- Nb5VMo2 in C2: DFT-r2SCAN density of states N(E) averaged over approximately E_F ± 0.4 eV 1.010 states/eV per atom, polycrystalline shear modulus in the Voigt-Reuss-Hill approximation 39.28 GPa, E_Hill 110.5 GPa, highest Γ-point phonon frequency of the simulation cell 243.2 1/cm, enthalpy of mixing ΔH_mix from the Immm end members V3Mo and Nb3Mo 24.48 meV/atom, ν (Hill average) 0.406
- Bi3S3Se2 in I4/mmm: HSE06+D3(BJ) (remark: doubtful: this method may have relaxed the cell to another structure than the given one) density of states N(E) averaged over approximately E_F ± 0.4 eV 0.258 states/eV per atom